DFT results

| compound | system | theory | remark | result |
|---|---|---|---|---|
| 2-atom Mn cluster on TiN(111) capped by 1 ML O occupying the N sites of the following layer | lowest in energy among the heaped or upright isomers | r2SCAN+rVV10 | an idealized termination | shortest intracluster Mn–Mn distance 2.60 Å; distance to the nearest surface O atom 2.05 Å; overall charge state of the cluster from Bader charge analysis 1.33 e; Hirshfeld-partitioned net spin moment on the supported cluster 0.2 Bohr magnetons; adhesion energy of the cluster to the support, without cluster relaxation energy (positive = attractive) 3.37 eV |
| a single Ni adatom at a B step (with a triangular microfacet) of Hf(0001) | - | DFT-PBEsol | the same calculation in r2SCAN+rVV10 missed its lab check on barriers | energy barrier for adatom hops across the upper terrace 0.225 eV; migration barrier along the step bottom, by hopping 0.107 eV; E$_a$ for step descent by hopping (initial state at the upper step edge) 1.429 eV; additional step-edge barrier for hopping down, taken as descent saddle energy minus terrace saddle energy 1.162 eV; descent saddle-point energy for the exchange mechanism, relative to the upper-edge adsorption site 0.558 eV; ES barrier for descent by exchange, E$_{saddle}$(step) − E$_{saddle}$(terrace) 0.291 eV |
| bare Rh(111) | surface Rh atom (bonded to 9 Rh, and to Cl of the adsorbate; level with the adsorbate-free surface's top heavy atom; one of 5 alike) beside reacted GaCl3 (split into ClGa (on Rh) and 2 × Cl (on Rh)), coverage 1.01 per nm² | r2SCAN on r2SCAN+rVV10 geometries | other products may be lower | Bader atomic charge q(Rh) in the electronic ground state 0.07 e; Rh Bader charge (core-hole state, incl. hole charge) -0.05 e; range of initial-state Rh 3d5/2 core-level shifts among like atoms (max − min) 0.11 eV |
| dissociation of adsorbed AlH(CH$_3$)$_2$ into Al(CH$_3$)$_2$* and H* on Al-terminated RuAl(100) bearing 11.2 CO per nm² | slab cell with a surface area of 1.07 nm² | rev-vdW-DF2 | this method missed its lab check on clean surfaces' barriers; the surface itself rearranges; the layer rearranges into a higher form than its reference, and a lower one may exist; it binds differently on the clean surface | difference in gas-referenced transition-state energy between the covered and clean surfaces (covered − clean) 2.04 eV |